DFT results

At the PBE0-D3(BJ) level, the gas-phase reaction Ta(NEt)Me3 → Ta(NEt)Me2 + Me shows an interatomic distance from tantalum to the carbon atom of the leaving ligand in the reactant of 2.153 Å, a Σ(Wiberg-Mayer bond orders) to the leaving ligand of 0.88, a relaxed bond force constant k_relaxed for the bond that dissociates of 216 N/m, a net Bader charge on the leaving group in the reactant of -0.52 e and a vertical electronic dissociation energy (unrelaxed fragments) of 387 kJ/mol.
According to PBE0-D3(BJ), the gas-phase reaction TaCl4(dmp) → TaCl4 + dmp (dmp: 3-dimethylaminopropyl) has an interatomic distance from tantalum to the carbon atom of the leaving ligand in the reactant of 2.183 Å, an interatomic distance from tantalum to the nitrogen atom of the leaving ligand in the reactant of 2.468 Å, a Σ(Wiberg-Mayer bond orders) to the leaving ligand of 1.15, a net Bader charge on the leaving group in the reactant of -0.28 e and a vertical electronic dissociation energy (unrelaxed fragments) of 451 kJ/mol.
At the PBE0-D3(BJ) level, the gas-phase reaction TaEt2 → TaEt + Et shows an interatomic distance from tantalum to the carbon atom of the leaving ligand in the reactant of 2.020 Å, a Σ(Wiberg-Mayer bond orders) to the leaving ligand of 1.05, a relaxed bond force constant k_relaxed for the bond that dissociates of 191 N/m, a net Bader charge on the leaving group in the reactant of -0.51 e and a vertical electronic dissociation energy (unrelaxed fragments) of 353 kJ/mol.
At the PBE0-D3(BJ) level, the gas-phase reaction TaEtCl4 → TaCl4 + Et shows an interatomic distance from tantalum to the carbon atom of the leaving ligand in the reactant of 2.138 Å, a Σ(Wiberg-Mayer bond orders) to the leaving ligand of 0.91, a relaxed bond force constant k_relaxed for the bond that dissociates of 200 N/m, a net Bader charge on the leaving group in the reactant of -0.31 e and a vertical electronic dissociation energy (unrelaxed fragments) of 316 kJ/mol.
According to PBE0-D3(BJ), the gas-phase reaction TaPhF4 → TaF4 + Ph has an interatomic distance from tantalum to the carbon atom of the leaving ligand in the reactant of 2.117 Å, a Σ(Wiberg-Mayer bond orders) to the leaving ligand of 0.91, a relaxed bond force constant k_relaxed for the bond that dissociates of 247 N/m, a net Bader charge on the leaving group in the reactant of -0.35 e and a vertical electronic dissociation energy (unrelaxed fragments) of 394 kJ/mol.